Calculated properties

When the (010) surface of karrooite (magnesium dititanate) (#63) (d_slab = 9.8 Å) is calculated with GGA-PBE, the surface energy is 1.1 J/m2.

When the (001) rock-salt cadmium oxide surface (d_slab = 14.1 Å) is calculated with r2SCAN+rVV10, the ionization energy is 5.0 eV.

We ran PBEsol+D3(BJ) on monoclinic AlInGa4Se3S3 (#8) (remark: doubtful: it includes the strain energy of another functional's geometry) and found that its energy of mixing from In2Ga4Se3S3 and Al2Ga4Se3S3 in the Cm structure is 1.714 meV/atom.

When zinc-blende Si0.5Ge0.5 is calculated with PBE0@PBE, the theoretical smallest direct gap is 3.142 eV.

When orthorhombic RuNiGeSi (#31) is calculated with SevenNet-l3i5 (machine-learned potential), the shear modulus (Hill average) is 60.62 GPa, the Young's modulus (Hill average) is 164.3 GPa, the Poisson's ratio (Hill average) is 0.355, the longitudinal speed of sound in a polycrystal is 5.855 km/s, the transverse speed of sound in a polycrystal is 2.773 km/s and the elastic Debye temperature is 388.0 K.

When cubic ordered Hf0.75Zr0.125Ti0.125N (#225) is calculated with SCAN (remark: doubtful: it includes the strain energy of another functional's geometry), the energy of mixing from Hf3ZrN4 and Hf3TiN4 in the Pm-3m structure is -1.872 meV/atom.

When P substituting for Si (site 3 of 3) in Si3C (Imm2) (1 in 24) is calculated with LDA (remark: doubtful: it includes the strain energy of another functional's geometry), the substitution energy is 0.9 eV.

When Mo on the Nb site in tetragonal MgTaNbO6 (#113) (on 1 of 4 sublattice sites) is calculated with GGA-PBEsol, the net spin moment of the cell is 1 μB.